Crystal  Space group  System  Method  Result  experiment
tetragonal ordered Sn₀.₅Ge₀.₂₅Si₀.₂₅  P-4m2  neutral silicon-on-germanium antisite defect (Si_Ge), under +0.5% of biaxial strain in the (001) plane, 32-atom cell  PBEsol  mean outward shift of the defect site's first shell of neighbours -0.034 Å; largest shift of a host atom 0.034 Å  -
Si  C2/m  -  PBEsol  lattice constant a 13.81 Å; lattice constant b 3.849 Å; lattice constant c 6.330 Å; density 2.232 g/cm³; mean distance to the nearest neighbour 2.339 Å; β of the conventional cell 96.73 °  Si (Fd-3m): density 2.34 g/cm³ (approximate)
Ru3RhAl4  Im-3m  Cu substituting for Rh, 1 in 4  MACE-MPA-0 (machine-learned potential)  substitution energy 1.4 eV  -
LiAgReI6  R3  sheet, 1 layer  LDA  ionization potential 5.8 eV  -
Zn4ZrSnSiGeN8  P1  -  PET-MAD-S 1.6+D3(BJ) (machine-learned potential)  shear modulus (Hill average) 79.16 GPa; Young's modulus (Hill average) 205.3 GPa; highest zone-centre vibration of the computed cell 818.5 cm⁻¹; energy of mixing from Zn4Sn2SiGeN8 and Zn4Zr2SiGeN8 in the P1 structure 0.037 meV/atom; Poisson's ratio (Hill average) 0.297; longitudinal speed of sound in a polycrystal 6.800 km/s  -
monoclinic Ti₂CuAl₃  Cm  -  PBE  lattice constant a 9.108 Å; lattice constant b 3.838 Å; lattice constant c 5.637 Å; β of the conventional cell 110.6 °  -
In3P2As  Imm2  (100) surface, 6.3 Å film  HSE06@PBE  electron affinity 4.4 eV  -
monoclinic La₅YTa₂O₁₄  C2/m  -  PBEsol  hole mass (harmonic mean over directions) 2.176 m_e  -